Simulation summary

Within r2SCAN, Ni₂Pt₂Co₃Ru [P4̄m2] (at 4 GPa) is found to have a N(E) within ~0.2 eV of EF of 0.713 states/eV per atom, a spin polarization P close to the Fermi level of -38.46 % and a max. atomic spin moment ms of 2.117 μB. Cr2Ni2AgAu3 [Fmmm] (on the lattice of Cr2Pd2AgAu3) was studied in r²SCAN+rVV10, where its N(E) within ~0.2 eV of EF equals 0.715 states/eV per atom, its spin polarization P close to the Fermi level equals 46.23 % and its max. atomic spin moment ms equals 3.820 μB. Within PBEsol, Al₄Ni₅W [P4/mmm] is found to have a N(E) within ~0.2 eV of EF of 0.590 states/eV per atom, a G_VRH of 88.29 GPa, a Young's modulus (Voigt–Reuss–Hill average) of 229.9 GPa, a C11 of 274.2 GPa, a C12 of 145.7 GPa and a C13 of 168.2 GPa. Within optB86b-vdW, GaNi₃ [I4/mmm] (remark: doubtful: the average over energy may be far from the value at the Fermi level itself, and can even change the other way) is found to have a N(E) within ~0.2 eV of EF of 1.307 states/eV per atom. Within r2SCAN, WCo2 [C2/m] (at 6 GPa) is found to have a N(E) within ~0.2 eV of EF of 0.988 states/eV per atom. Cd3SbBr3 [Pm-3m] was studied in LDA, where its N(E) within ~0.2 eV of EF equals 0.179 states/eV per atom. Within HSE06, Ge₃Si₄ [C2/m] (on the lattice of Pt3Si4) is found to have a N(E) within ~0.2 eV of EF of 0.324 states/eV per atom. Within LDA, Ga₃Zn₄CuY₂ [P4̄m2] is found to have a N(E) within ~0.2 eV of EF of 0.330 states/eV per atom. Within mBEEF, Mo₂TaS₃Se₃ [Cm] is found to have a N(E) within ~0.2 eV of EF of 0.209 states/eV per atom. Within PBEsol, Al₂Ir₂FeMnTa₂ [P4̄m2] is found to have a N(E) within ~0.2 eV of EF of 0.226 states/eV per atom, a spin polarization P close to the Fermi level of 71.89 %, a max. atomic spin moment ms of 1.181 μB, a magnetocrystalline anisotropy energy (positive for an easy axis) of -0.041 meV/atom, a magnetocrystalline anisotropy energy density (positive for an easy axis) of -0.470 MJ/m³ and an orbital part of the moment on the most strongly magnetic element of 0.003 μB. TiCoRuNb [F4̄3m] was studied in MS-PBEl (remark: not the ground state), where its N(E) within ~0.2 eV of EF equals 0.516 states/eV per atom, its mean carrier speed at the Fermi energy equals 3.622 10⁵ m/s, its spin polarization P close to the Fermi level equals 29.98 % and its max. atomic spin moment ms equals 1.516 μB. Zn₂Ag₅ [P1̄] was studied in vdW-DF-cx, where its N(E) within ~0.2 eV of EF equals 0.266 states/eV per atom. Within r²SCAN+rVV10, AlPd₃WMo₂Ge₂ [Pm] is found to have a N(E) within ~0.2 eV of EF of 0.713 states/eV per atom. W₃Si₂ [P4/mbm] (on the lattice of Nb3Si2) was studied in HSE06, where its N(E) within ~0.2 eV of EF equals 0.484 states/eV per atom, its G_VRH equals 58.21 GPa, its Young's modulus (Voigt–Reuss–Hill average) equals 156.9 GPa, its C11 equals 237.6 GPa, its C12 equals 155.2 GPa and its C13 equals 142.9 GPa. PtGe [P6₃/mmc] (on the lattice of ZrGe) was studied in TPSS, where its N(E) within ~0.2 eV of EF equals 0.501 states/eV per atom. VS2 [P-3m1] (on the lattice of SeS2) was studied in LDA, where its N(E) within ~0.2 eV of EF equals 0.830 states/eV per atom, its mean carrier speed at the Fermi energy equals 1.342 10⁵ m/s, its spin polarization P close to the Fermi level equals 89.83 % and its max. atomic spin moment ms equals 1.084 μB.